## gas-phase reaction MoOBr3 + NH3 → MoOBr2(NH2) + HBr
CCSD(T)//PBE0-D3(BJ) results
remark: not checked against measurements
enthalpy of reaction at 298 K: 43.1 kJ mol⁻¹